Relaxed structures from a DFT study of an ordered monolayer of the thiol C2H6S (R-SH → RS* + H*, R = ethyl, H* on a surface anion) on bare wurtzite ZnO(10-10)

They can include metastable forms, forms that only their symmetry keeps from distorting, and reference structures, such as a clean host or a free molecule. Many lattices were held, and may come from another functional. Learned potentials proposed many of the starting structures, and made any amorphous part.

A slab (6 C, 18 H, 32 O, 3 S and 32 Zn atoms), relaxed in rev-vdW-DF2 with the first 32 atoms held:
91
Lattice="12.9026 0 0 0 5.1962 0 0 0 30" pbc="T T F"
O 1.611 1.972 1
O 4.837 1.972 1
O 8.062 1.972 1
O 11.288 1.972 1
Zn 1.607 0.163 1.344
Zn 4.833 0.163 1.344
Zn 8.059 0.163 1.344
Zn 11.284 0.163 1.344
Zn 3.224 2.578 1.815
Zn 6.45 2.578 1.815
Zn 9.675 2.578 1.815
Zn 12.901 2.578 1.815
O 3.22 4.541 1.964
O 6.446 4.541 1.964
O 9.671 4.541 1.964
O 12.897 4.541 1.964
O 0.003 1.941 3.765
O 3.228 1.941 3.765
O 6.454 1.941 3.765
O 9.68 1.941 3.765
Zn -0.001 5.179 3.878
Zn 3.225 5.179 3.878
Zn 6.45 5.179 3.878
Zn 9.676 5.179 3.878
Zn 1.616 2.556 4.675
Zn 4.841 2.556 4.675
Zn 8.067 2.556 4.675
Zn 11.293 2.556 4.675
O 1.612 4.53 4.758
O 4.838 4.53 4.758
O 8.064 4.53 4.758
O 11.289 4.53 4.758
O 1.648 1.941 6.563
O 11.256 1.934 6.585
O 4.843 1.959 6.615
O 8.072 1.953 6.625
Zn 1.612 5.166 6.64
Zn 4.843 5.175 6.635
Zn 11.277 5.147 6.658
Zn 8.085 5.164 6.651
Zn 0.004 2.531 7.504
Zn 3.214 2.544 7.598
Zn 6.46 2.546 7.614
O 0.015 4.514 7.567
O 3.235 4.539 7.608
O 6.449 4.54 7.601
O 9.666 4.524 7.63
Zn 9.688 2.527 7.661
O 0.069 1.882 9.329
Zn 3.225 0.007 9.429
Zn 6.487 5.188 9.438
O 3.167 1.972 9.504
O 6.435 1.96 9.531
Zn 9.784 5.115 9.535
Zn 12.803 5.132 9.454
O 9.739 1.915 9.575
O 8.06 4.404 10.395
O 4.855 4.497 10.424
O 11.323 4.467 10.45
Zn 11.432 2.536 10.506
O 1.647 4.503 10.46
Zn 1.544 2.432 10.595
Zn 8.124 2.399 10.644
Zn 4.834 2.473 10.599
H 7.969 4.911 11.274
H 4.771 4.971 11.307
H 1.657 4.888 11.363
S 12.883 2.034 12.339
S 3.896 1.487 12.407
H 10.178 0.704 12.473
S 7.788 1.27 12.592
H 12.619 4.428 12.611
C 9.427 0.764 13.276
C 12.89 3.611 13.295
H 2.152 3.913 13.296
H 5.994 3.524 13.377
H 9.277 4.934 13.653
H 4.368 4.112 13.829
C 4.638 1.956 14.024
H 9.999 2.716 14.03
H 12.072 3.518 14.026
C 1.309 3.863 14.004
C 5.155 3.385 14.078
H 5.447 1.242 14.233
C 9.881 1.684 14.397
H 1.264 4.822 14.547
H 1.536 3.06 14.723
H 10.852 1.347 14.801
H 3.834 1.797 14.761
H 5.53 3.613 15.091
H 9.146 1.7 15.217

A slab (6 C, 18 H, 32 O, 3 S and 32 Zn atoms), relaxed in rev-vdW-DF2 with the first 32 atoms held:
91
Lattice="-6.4513 5.1962 0 -6.4513 -5.1962 0 0 0 30" pbc="T T F"
O -8.066 -3.225 1
O -4.84 -3.225 1
O -8.066 1.972 1
O -4.84 1.971 1
Zn -11.295 0.163 1.344
Zn -8.07 0.163 1.344
Zn -4.844 0.163 1.344
Zn -1.618 0.163 1.344
Zn -6.453 -2.618 1.815
Zn -9.678 2.578 1.815
Zn -6.453 2.578 1.815
Zn -3.227 2.578 1.815
O -9.682 -0.655 1.964
O -6.457 -0.655 1.964
O -3.231 -0.655 1.964
O -6.457 4.541 1.964
O -6.449 -3.255 3.765
O -9.674 1.941 3.765
O -6.449 1.941 3.765
O -3.223 1.941 3.765
Zn -9.678 -0.017 3.878
Zn -6.452 -0.017 3.878
Zn -3.227 -0.017 3.878
Zn -6.452 5.179 3.878
Zn -8.061 -2.64 4.675
Zn -4.836 -2.64 4.675
Zn -8.061 2.556 4.675
Zn -4.836 2.556 4.675
O -11.29 -0.666 4.758
O -8.065 -0.666 4.758
O -4.839 -0.666 4.758
O -1.613 -0.666 4.758
O -8.061 -3.252 6.589
O -4.839 -3.237 6.622
Zn -11.296 -0.02 6.643
Zn -4.83 -0.046 6.647
Zn -1.613 -0.037 6.644
O -8.057 1.947 6.605
O -4.836 1.932 6.556
Zn -8.051 -0.037 6.655
Zn -3.242 2.583 7.536
Zn -6.468 -2.66 7.614
O -6.432 -0.675 7.606
O -3.217 -0.709 7.596
O -9.688 -0.618 7.612
Zn -9.663 2.494 7.634
Zn -6.419 2.522 7.583
O -6.452 4.528 7.615
Zn -3.229 0.026 9.394
O -6.369 1.923 9.445
O -3.308 1.954 9.37
O -6.507 -3.271 9.519
Zn -9.608 -0.086 9.53
Zn -6.528 -0.046 9.485
Zn -6.429 5.155 9.462
O -9.652 1.938 9.576
O -4.801 -0.718 10.443
O -1.638 -0.711 10.421
Zn -8.167 -2.614 10.505
O -11.298 -0.733 10.493
O -8.043 -0.69 10.455
Zn -4.87 -2.773 10.592
Zn -7.992 2.36 10.561
Zn -4.852 2.399 10.757
H -1.664 -0.345 11.335
H -4.756 -0.349 11.353
H -11.311 -0.232 11.366
S -3.021 1.695 12.255
H -6.738 -0.101 12.441
S -6.758 2.348 12.508
S -5.3 -3.638 12.63
H -9.287 -1.268 13.128
C -6.873 0.652 13.233
H -9.419 1.998 13.208
C -9.512 -2.239 13.596
H -7.909 0.537 13.589
C -3.932 -3.031 13.708
H -4.049 -1.942 13.829
H -4.85 0.561 14.046
H -4.101 2.989 13.956
H -7.504 -2.642 14.321
C -5.895 0.47 14.385
C -8.531 -2.568 14.711
H -6.024 -0.531 14.829
H -10.329 0.379 14.949
C -10.426 1.471 15.062
H -6.066 1.22 15.174
H -2.33 1.667 15.187
H -8.562 -1.783 15.486
H -4.926 -3.527 15.581
H -9.602 1.828 15.703

A slab (6 C, 18 H, 32 O, 3 S and 32 Zn atoms), relaxed in rev-vdW-DF2 with the first 32 atoms held:
91
Lattice="-9.677 5.1962 0 -3.2257 -5.1962 0 0 0 30" pbc="T T F"
O -4.84 -3.225 1
O -11.292 1.971 1
O -8.066 1.971 1
O -4.84 1.972 1
Zn -11.295 0.163 1.344
Zn -8.07 0.163 1.344
Zn -4.844 0.163 1.344
Zn -1.618 0.163 1.344
Zn -6.453 -2.618 1.815
Zn -3.227 -2.618 1.815
Zn -9.678 2.578 1.815
Zn -6.453 2.578 1.815
O -9.682 -0.655 1.964
O -6.457 -0.655 1.964
O -3.231 -0.655 1.964
O -9.682 4.541 1.964
O -6.449 -3.256 3.765
O -3.223 -3.256 3.765
O -9.674 1.941 3.765
O -6.449 1.941 3.765
Zn -9.678 -0.017 3.878
Zn -6.452 -0.017 3.878
Zn -3.227 -0.017 3.878
Zn -9.678 5.179 3.878
Zn -4.836 -2.64 4.675
Zn -11.287 2.556 4.675
Zn -8.061 2.556 4.675
Zn -4.836 2.556 4.675
O -11.29 -0.666 4.758
O -8.065 -0.666 4.758
O -4.839 -0.666 4.758
O -1.613 -0.666 4.758
O -4.824 -3.264 6.606
Zn -4.84 -0.054 6.644
Zn -11.289 -0.01 6.645
Zn -8.061 -0.008 6.631
O -4.837 1.923 6.554
O -11.278 1.973 6.634
O -8.068 1.967 6.594
Zn -1.615 -0.057 6.661
Zn -6.424 2.561 7.539
Zn -6.468 -2.698 7.572
O -6.467 -0.699 7.579
O -3.244 -0.687 7.599
O -9.664 -0.64 7.609
Zn -9.659 2.571 7.63
O -9.654 4.56 7.624
Zn -3.231 -2.679 7.652
O -6.522 -3.282 9.442
Zn -6.44 -0.018 9.392
O -6.357 1.93 9.381
Zn -3.147 -0.062 9.476
Zn -9.659 -0.003 9.451
Zn -0.062 -0.045 9.528
O -9.575 1.953 9.539
O -3.232 -3.243 9.588
O -11.261 -0.711 10.426
O -4.858 -0.724 10.418
O -1.619 -0.69 10.429
O -8.039 -0.723 10.482
Zn -7.939 2.477 10.515
Zn -4.891 -2.845 10.553
Zn -11.244 2.602 10.647
Zn -4.785 2.386 10.745
H -4.927 -0.395 11.341
H -11.223 -0.209 11.309
H -7.981 -0.288 11.366
S -6.606 1.687 12.251
H -2.916 -0.105 12.367
S -6.099 -2.864 12.519
S -10.732 1.423 12.535
C -2.774 0.611 13.189
H -3.32 -3.24 13.273
H -10.171 -1.423 13.428
H -1.738 0.472 13.531
C -6.614 2.771 13.739
C -2.368 -3.448 13.784
H -4.799 0.45 13.988
H -5.562 2.847 14.055
H -9.251 4.852 14.201
H -2.081 -2.534 14.329
C -3.755 0.391 14.332
H -8.539 2.101 14.493
C -12.18 0.571 14.741
H -3.606 -0.614 14.762
C -7.497 2.197 14.837
H -3.608 1.132 15.133
H -7.146 1.199 15.143
H -11.226 0.367 15.251
H -3.265 -4.416 15.512
H -7.477 2.856 15.721

A slab (6 C, 18 H, 32 O, 3 S and 32 Zn atoms), relaxed in rev-vdW-DF2 with the first 32 atoms held:
91
Lattice="-6.4513 5.1962 0 -6.4513 -5.1962 0 0 0 30" pbc="T T F"
O -8.066 -3.225 1
O -4.84 -3.225 1
O -8.066 1.972 1
O -4.84 1.971 1
Zn -11.295 0.163 1.344
Zn -8.07 0.163 1.344
Zn -4.844 0.163 1.344
Zn -1.618 0.163 1.344
Zn -6.453 -2.618 1.815
Zn -9.678 2.578 1.815
Zn -6.453 2.578 1.815
Zn -3.227 2.578 1.815
O -9.682 -0.655 1.964
O -6.457 -0.655 1.964
O -3.231 -0.655 1.964
O -6.457 4.541 1.964
O -6.449 -3.255 3.765
O -9.674 1.941 3.765
O -6.449 1.941 3.765
O -3.223 1.941 3.765
Zn -9.678 -0.017 3.878
Zn -6.452 -0.017 3.878
Zn -3.227 -0.017 3.878
Zn -6.452 5.179 3.878
Zn -8.061 -2.64 4.675
Zn -4.836 -2.64 4.675
Zn -8.061 2.556 4.675
Zn -4.836 2.556 4.675
O -11.29 -0.666 4.758
O -8.065 -0.666 4.758
O -4.839 -0.666 4.758
O -1.613 -0.666 4.758
O -8.069 -3.247 6.597
O -4.835 -3.235 6.625
Zn -11.287 -0.018 6.642
Zn -4.835 -0.044 6.645
Zn -1.614 -0.032 6.639
O -8.065 1.947 6.601
O -4.827 1.935 6.56
Zn -8.054 -0.037 6.654
Zn -6.467 -2.659 7.613
O -6.437 -0.676 7.6
O -3.219 -0.704 7.587
O -9.684 -0.619 7.623
Zn -9.662 2.499 7.643
Zn -6.424 2.528 7.566
Zn -3.245 2.582 7.561
O -6.45 4.533 7.599
Zn -3.223 0.026 9.385
O -6.367 1.917 9.418
O -3.309 1.966 9.415
Zn -6.43 5.164 9.445
O -6.504 -3.262 9.52
Zn -9.589 -0.08 9.538
Zn -6.523 -0.048 9.479
O -9.635 1.94 9.589
O -4.801 -0.733 10.406
O -1.624 -0.735 10.382
Zn -8.139 -2.594 10.545
O -11.287 -0.712 10.467
O -8.029 -0.671 10.488
Zn -4.858 -2.781 10.592
Zn -7.958 2.372 10.555
Zn -4.845 2.432 10.737
H -4.751 -0.369 11.317
H -1.705 -0.303 11.272
H -11.351 -0.21 11.34
S -2.899 1.471 12.193
S -6.618 2.383 12.469
S -5.34 -3.657 12.624
H -7.097 0 12.594
H -5.406 0.384 13.035
H -9.405 1.383 13.07
H -3.417 -1.33 13.155
C -6.459 0.684 13.175
H -9.065 -0.989 13.327
C -10.268 1.777 13.629
H -10.677 -1.558 13.829
C -2.669 2.118 13.892
C -3.579 -1.973 14.036
C -9.599 -1.643 14.035
H -8.045 -3.177 14.113
H -10.403 1.14 14.518
H -4.437 -1.575 14.6
H -3.22 1.437 14.562
H -2.675 -1.89 14.664
C -6.784 0.668 14.663
H -7.818 0.987 14.856
H -9.41 -1.275 15.058
H -6.663 -0.355 15.061
H -6.112 1.338 15.222

A slab (4 C, 12 H, 24 O, 2 S and 24 Zn atoms), relaxed in rev-vdW-DF2 with the first 24 atoms held:
66
Lattice="9.677 0 0 0 5.1962 0 0 0 30" pbc="T T F"
O 1.611 1.972 1
O 4.837 1.972 1
O 8.062 1.972 1
Zn 1.607 0.163 1.344
Zn 4.833 0.163 1.344
Zn 8.059 0.163 1.344
Zn 3.224 2.578 1.815
Zn 6.45 2.578 1.815
Zn 9.676 2.578 1.815
O 3.22 4.541 1.964
O 6.446 4.541 1.964
O 9.671 4.541 1.964
O 0.003 1.941 3.765
O 3.228 1.941 3.765
O 6.454 1.941 3.765
Zn -0.001 5.179 3.878
Zn 3.225 5.179 3.878
Zn 6.45 5.179 3.878
Zn 1.616 2.556 4.675
Zn 4.841 2.556 4.675
Zn 8.067 2.556 4.675
O 1.612 4.53 4.758
O 4.838 4.53 4.758
O 8.064 4.53 4.758
O 1.665 1.944 6.571
O 8.01 1.935 6.58
O 4.849 1.956 6.635
Zn 1.626 5.167 6.641
Zn 8.035 5.149 6.654
Zn 4.86 5.165 6.654
Zn 9.674 2.534 7.458
O 0.01 4.514 7.54
Zn 3.232 2.543 7.621
O 3.233 4.538 7.624
Zn 6.457 2.536 7.676
O 6.439 4.534 7.654
O 0.027 1.873 9.28
Zn 9.557 5.116 9.421
Zn 3.258 5.193 9.454
O 6.49 1.934 9.6
O 3.189 1.968 9.556
Zn 6.56 5.134 9.564
O 1.623 4.502 10.428
O 4.837 4.465 10.449
Zn 1.512 2.437 10.49
Zn 8.209 2.525 10.503
O 8.102 4.454 10.463
Zn 4.863 2.446 10.651
H 1.561 4.868 11.338
H 4.777 4.962 11.331
S 0.082 1.899 12.27
S 4.435 1.429 12.629
H 7.019 4.931 12.684
H 9.463 4.232 12.848
H 6.702 2.173 13.156
H 2.286 3.758 13.237
C 0.141 3.351 13.403
C 6.011 1.438 13.594
C 6.656 0.062 13.673
C 1.518 3.576 14.008
H 5.941 4.512 14.056
H 9.076 3.135 14.189
H 7.526 0.089 14.353
H 5.74 1.801 14.598
H 1.854 2.703 14.587
H 1.494 4.456 14.672

A slab (4 C, 12 H, 24 O, 2 S and 24 Zn atoms), relaxed in rev-vdW-DF2 with the first 24 atoms held:
66
Lattice="-6.4513 5.1962 0 -3.2257 -5.1962 0 0 0 30" pbc="T T F"
O -4.84 -3.225 1
O -8.066 1.972 1
O -4.84 1.972 1
Zn -8.07 0.163 1.344
Zn -4.844 0.163 1.344
Zn -1.618 0.163 1.344
Zn -3.227 -2.618 1.815
Zn -6.453 2.578 1.815
Zn -3.227 2.578 1.815
O -6.457 -0.655 1.964
O -3.231 -0.655 1.964
O -6.457 4.541 1.964
O -3.223 -3.256 3.765
O -6.449 1.941 3.765
O -3.223 1.941 3.765
Zn -6.452 -0.017 3.878
Zn -3.227 -0.017 3.878
Zn -6.452 5.179 3.878
Zn -4.836 -2.64 4.675
Zn -8.061 2.556 4.675
Zn -4.836 2.556 4.675
O -8.065 -0.666 4.758
O -4.839 -0.666 4.758
O -1.613 -0.666 4.758
O -4.816 -3.26 6.573
Zn -8.076 -0.025 6.647
Zn -4.831 -0.025 6.649
Zn -1.616 -0.043 6.648
O -8.059 1.957 6.629
O -4.868 1.957 6.584
Zn -3.222 2.584 7.495
Zn -3.238 -2.671 7.62
O -3.218 -0.693 7.577
O -6.462 -0.619 7.607
Zn -6.445 2.525 7.648
O -6.457 4.527 7.632
O -3.213 1.891 9.301
Zn -3.321 -0.065 9.45
O -3.261 -3.245 9.546
Zn -6.364 -0.036 9.511
Zn -6.453 5.188 9.466
O -6.408 1.977 9.596
O -8.069 -0.729 10.428
O -4.826 -0.685 10.445
Zn -4.945 -2.612 10.494
O -1.616 -0.701 10.471
Zn -4.702 2.413 10.544
Zn -8.071 2.44 10.627
H -8.078 -0.249 11.316
H -1.694 -0.307 11.368
S -3.19 1.958 12.306
H -6.111 -0.854 12.616
S -8.472 1.442 12.615
H -6.658 3.896 13.143
H -6.111 1.445 13.248
C -6.254 -1.695 13.311
H -4.136 -1.936 13.731
C -7.039 1.821 13.707
H -7.208 -1.561 13.841
C -6.927 3.305 14.034
C -5.082 -1.794 14.276
H -1.425 -1.497 14.428
H -7.216 1.235 14.624
H -6.142 3.479 14.79
H -5.006 -0.866 14.867
H -5.202 -2.641 14.97

A slab (24 O and 24 Zn atoms), relaxed in rev-vdW-DF2 with the first 24 atoms held:
48
Lattice="-6.4513 5.1962 0 -3.2257 -5.1962 0 0 0 30" pbc="T T F"
O -4.84 -3.225 1
O -8.066 1.972 1
O -4.84 1.972 1
Zn -8.07 0.163 1.344
Zn -4.844 0.163 1.344
Zn -1.618 0.163 1.344
Zn -3.227 -2.618 1.815
Zn -6.453 2.578 1.815
Zn -3.227 2.578 1.815
O -6.457 -0.655 1.964
O -3.231 -0.655 1.964
O -6.457 4.541 1.964
O -3.223 -3.255 3.765
O -6.449 1.941 3.765
O -3.223 1.941 3.765
Zn -6.452 -0.017 3.878
Zn -3.227 -0.017 3.878
Zn -6.452 5.179 3.878
Zn -4.836 -2.64 4.675
Zn -8.061 2.556 4.675
Zn -4.836 2.556 4.675
O -8.065 -0.666 4.758
O -4.839 -0.666 4.758
O -1.613 -0.666 4.758
O -4.843 -3.261 6.586
O -8.066 1.936 6.585
O -4.841 1.936 6.586
Zn -8.062 -0.05 6.669
Zn -4.836 -0.051 6.674
Zn -1.61 -0.05 6.671
Zn -3.229 -2.627 7.509
Zn -6.454 2.57 7.511
Zn -3.229 2.576 7.51
O -6.451 -0.651 7.63
O -3.224 -0.656 7.627
O -6.449 4.543 7.626
O -3.224 -3.262 9.438
O -6.452 1.935 9.44
O -3.226 1.933 9.438
Zn -6.452 -0.036 9.607
Zn -3.226 -0.04 9.601
Zn -6.449 5.16 9.598
Zn -4.839 -2.452 10.119
Zn -1.614 -2.451 10.121
Zn -4.838 2.748 10.119
O -8.065 -0.624 10.476
O -4.838 -0.627 10.472
O -1.61 -0.625 10.47

A slab (4 C, 12 H, 24 O, 2 S and 24 Zn atoms), relaxed in rev-vdW-DF2 with the first 24 atoms held:
66
Lattice="-6.4513 5.1962 0 -3.2257 -5.1962 0 0 0 30" pbc="T T F"
O -4.84 -3.225 1
O -8.066 1.972 1
O -4.84 1.972 1
Zn -8.07 0.163 1.344
Zn -4.844 0.163 1.344
Zn -1.618 0.163 1.344
Zn -3.227 -2.618 1.815
Zn -6.453 2.578 1.815
Zn -3.227 2.578 1.815
O -6.457 -0.655 1.964
O -3.231 -0.655 1.964
O -6.457 4.541 1.964
O -3.223 -3.256 3.765
O -6.449 1.941 3.765
O -3.223 1.941 3.765
Zn -6.452 -0.017 3.878
Zn -3.227 -0.017 3.878
Zn -6.452 5.179 3.878
Zn -4.836 -2.64 4.675
Zn -8.061 2.556 4.675
Zn -4.836 2.556 4.675
O -8.065 -0.666 4.758
O -4.839 -0.666 4.758
O -1.613 -0.666 4.758
O -4.825 -3.257 6.609
Zn -8.069 0 6.635
Zn -4.834 -0.042 6.646
O -4.85 1.935 6.56
O -8.073 1.979 6.616
Zn -1.625 -0.048 6.659
O -6.463 -0.679 7.572
O -3.242 -0.69 7.611
Zn -3.248 2.521 7.559
Zn -6.428 2.589 7.561
O -6.436 4.586 7.63
Zn -3.234 -2.679 7.658
Zn -6.464 0.012 9.384
O -3.294 1.919 9.417
O -6.378 1.959 9.413
Zn -3.157 -0.051 9.486
Zn -0.071 -0.042 9.534
O -3.214 -3.231 9.627
O -8.044 -0.699 10.45
O -4.869 -0.714 10.405
Zn -4.912 -2.831 10.543
O -1.629 -0.64 10.486
Zn -7.966 2.631 10.54
Zn -4.819 2.425 10.708
H -4.929 -0.385 11.328
H -7.964 -0.26 11.331
S -6.736 1.636 12.269
S -3.005 2.411 12.456
H -2.559 0.03 12.599
H -6.759 4.587 12.923
H -4.202 0.453 13.179
C -3.135 0.736 13.218
H -5.169 3.961 13.464
C -6.242 4.01 13.706
C -6.831 2.61 13.828
H -7.893 2.644 14.117
H -6.297 2.021 14.591
C -2.661 0.762 14.665
H -1.614 1.094 14.732
H -6.345 4.55 14.662
H -2.736 -0.244 15.111
H -3.273 1.451 15.267

A slab (4 C, 12 H, 24 O, 2 S and 24 Zn atoms), relaxed in rev-vdW-DF2 with the first 24 atoms held:
66
Lattice="9.677 0 0 0 5.1962 0 0 0 30" pbc="T T F"
O 1.611 1.972 1
O 4.837 1.972 1
O 8.062 1.972 1
Zn 1.607 0.163 1.344
Zn 4.833 0.163 1.344
Zn 8.059 0.163 1.344
Zn 3.224 2.578 1.815
Zn 6.45 2.578 1.815
Zn 9.676 2.578 1.815
O 3.22 4.541 1.964
O 6.446 4.541 1.964
O 9.671 4.541 1.964
O 0.003 1.941 3.765
O 3.228 1.941 3.765
O 6.454 1.941 3.765
Zn -0.001 5.179 3.878
Zn 3.225 5.179 3.878
Zn 6.45 5.179 3.878
Zn 1.616 2.556 4.675
Zn 4.841 2.556 4.675
Zn 8.067 2.556 4.675
O 1.612 4.53 4.758
O 4.838 4.53 4.758
O 8.064 4.53 4.758
O 1.666 1.946 6.573
O 8.012 1.936 6.581
O 4.851 1.955 6.635
Zn 1.624 5.168 6.64
Zn 4.86 5.165 6.652
Zn 8.035 5.15 6.653
Zn 9.675 2.538 7.458
O 0.008 4.518 7.543
Zn 3.236 2.545 7.622
O 3.232 4.539 7.618
Zn 6.458 2.533 7.678
O 6.438 4.532 7.652
O 0.031 1.879 9.282
Zn 3.26 0 9.446
Zn 9.551 5.124 9.423
O 6.502 1.93 9.6
O 3.204 1.971 9.56
Zn 6.554 5.127 9.56
O 4.828 4.45 10.443
O 1.623 4.509 10.417
Zn 1.522 2.442 10.482
Zn 8.215 2.537 10.506
O 8.098 4.465 10.472
Zn 4.881 2.433 10.667
H 1.569 4.872 11.328
H 4.741 4.953 11.322
S 0.098 1.921 12.27
H 6.898 0.618 12.401
S 4.576 1.378 12.653
H 9.46 4.257 12.83
C 6.284 0.982 13.24
H 2.291 3.823 13.201
C 0.153 3.384 13.39
H 6.741 1.912 13.616
C 1.534 3.622 13.979
H 5.778 4.187 13.958
H 9.098 3.167 14.185
C 6.221 5.123 14.337
H 1.887 2.749 14.549
H 1.51 4.496 14.651
H 7.236 4.904 14.711
H 5.608 0.269 15.186

A slab (2 C, 6 H, 16 O, 1 S and 16 Zn atoms), relaxed in rev-vdW-DF2 with the first 16 atoms held:
41
Lattice="6.4513 0 0 0 5.1962 0 0 0 30" pbc="T T F"
O 1.611 1.972 1
O 4.837 1.972 1
Zn 1.607 0.163 1.344
Zn 4.833 0.163 1.344
Zn 3.224 2.578 1.815
Zn 6.45 2.578 1.815
O 3.22 4.541 1.964
O 6.446 4.541 1.964
O 0.003 1.941 3.765
O 3.228 1.941 3.765
Zn 3.225 5.179 3.878
Zn 6.45 5.179 3.878
Zn 1.616 2.556 4.675
Zn 4.841 2.556 4.675
O 1.612 4.53 4.758
O 4.838 4.53 4.758
O 1.669 1.949 6.594
O 4.779 1.954 6.592
Zn 1.646 5.163 6.648
Zn 4.816 5.171 6.654
Zn 6.449 2.55 7.463
O -0.001 4.529 7.535
Zn 3.223 2.557 7.684
O 3.236 4.55 7.668
O 6.444 1.903 9.298
Zn 0.117 5.14 9.408
Zn 3.109 5.172 9.56
O 3.222 1.972 9.65
O 4.854 4.523 10.411
Zn 4.939 2.457 10.485
Zn 1.48 2.572 10.521
O 1.577 4.5 10.472
H 4.94 4.869 11.324
S 6.373 1.988 12.306
H 0.2 4.358 12.702
H 4.137 3.861 13.091
C 6.289 3.523 13.321
C 4.899 3.786 13.887
H 0.566 3.386 14.136
H 4.895 4.734 14.447
H 4.583 2.978 14.565

A slab (2 C, 6 H, 16 O, 1 S and 16 Zn atoms), relaxed in rev-vdW-DF2 with the first 16 atoms held:
41
Lattice="-3.2257 5.1962 0 -3.2257 -5.1962 0 0 0 30" pbc="T T F"
O -4.84 1.972 1
O -1.615 1.972 1
Zn -4.844 0.163 1.344
Zn -1.618 0.163 1.344
Zn -3.227 -2.618 1.815
Zn -3.227 2.578 1.815
O -3.231 -0.655 1.964
O -3.231 4.541 1.964
O -3.223 -3.255 3.765
O -3.223 1.941 3.765
Zn -3.227 -0.017 3.878
Zn -3.227 5.179 3.878
Zn -4.836 2.556 4.675
Zn -1.61 2.556 4.675
O -4.839 -0.666 4.758
O -1.613 -0.666 4.758
Zn -1.598 -0.019 6.648
O -4.814 1.941 6.593
O -1.639 1.96 6.597
Zn -4.846 -0.043 6.653
Zn -3.221 -2.604 7.5
O -3.21 -0.61 7.625
O -3.235 4.491 7.585
Zn -3.233 2.508 7.66
O -3.238 -3.289 9.319
Zn -6.363 -0.06 9.448
Zn -3.305 -0.024 9.522
O -3.245 1.972 9.65
Zn -1.737 -2.779 10.546
Zn -4.741 -2.591 10.49
O -4.851 -0.663 10.457
O -1.596 -0.698 10.45
H -1.531 -0.312 11.349
S -3.272 -3.188 12.325
H -3.472 -0.785 12.619
C -3.465 -1.641 13.311
H -2.404 3.492 13.427
H -2.588 -1.569 13.974
C -4.762 -1.668 14.107
H -4.854 -0.753 14.715
H -4.806 -2.54 14.776

A slab (2 C, 6 H, 16 O, 1 S and 16 Zn atoms), relaxed in rev-vdW-DF2 with the first 16 atoms held:
41
Lattice="6.4513 0 0 0 5.1962 0 0 0 30" pbc="T T F"
O 1.611 1.972 1
O 4.837 1.972 1
Zn 1.607 0.163 1.344
Zn 4.833 0.163 1.344
Zn 3.224 2.578 1.815
Zn 6.45 2.578 1.815
O 3.22 4.541 1.964
O 6.446 4.541 1.964
O 0.003 1.941 3.765
O 3.228 1.941 3.765
Zn 3.225 5.179 3.878
Zn 6.45 5.179 3.878
Zn 1.616 2.556 4.675
Zn 4.841 2.556 4.675
O 1.612 4.53 4.758
O 4.838 4.53 4.758
O 1.609 1.935 6.581
O 4.851 1.945 6.606
Zn 1.608 5.149 6.654
Zn 4.849 5.153 6.657
Zn 0.025 2.543 7.582
Zn 3.21 2.542 7.551
O 0.008 4.532 7.631
O 3.224 4.53 7.599
O 3.182 1.926 9.449
O 0.04 1.927 9.498
Zn 3.271 5.144 9.493
Zn 6.401 5.142 9.539
Zn 4.824 2.673 10.144
O 1.619 4.448 10.437
O 4.824 4.526 10.462
Zn 1.617 2.44 10.652
H 1.667 4.939 11.328
H 4.172 1.012 12.054
S 1.83 1.406 12.64
H 3.931 2.626 12.834
C 3.664 1.555 12.872
C 4.086 0.946 14.202
H 3.819 5.074 14.242
H 5.177 1.035 14.328
H 3.592 1.454 15.044

A slab (16 O and 16 Zn atoms), relaxed in rev-vdW-DF2 with the first 16 atoms held:
32
Lattice="-3.2257 5.1962 0 -3.2257 -5.1962 0 0 0 30" pbc="T T F"
O -4.84 1.972 1
O -1.615 1.972 1
Zn -4.844 0.163 1.344
Zn -1.618 0.163 1.344
Zn -3.227 -2.618 1.815
Zn -3.227 2.578 1.815
O -3.231 -0.655 1.964
O -3.231 4.541 1.964
O -3.223 -3.255 3.765
O -3.223 1.941 3.765
Zn -3.227 -0.017 3.878
Zn -3.227 5.179 3.878
Zn -4.836 2.556 4.675
Zn -1.61 2.556 4.675
O -4.839 -0.666 4.758
O -1.613 -0.666 4.758
O -4.841 1.934 6.587
O -1.61 1.933 6.586
Zn -4.84 -0.053 6.673
Zn -1.61 -0.054 6.673
Zn -3.227 -2.623 7.518
Zn -3.225 2.558 7.515
O -3.225 -0.649 7.635
O -3.226 4.535 7.632
O -3.229 -3.261 9.448
O -3.221 1.942 9.451
Zn -3.222 -0.032 9.611
Zn -3.229 5.153 9.601
Zn -1.616 -2.455 10.134
Zn -4.835 -2.437 10.136
O -4.838 -0.611 10.485
O -1.612 -0.629 10.481
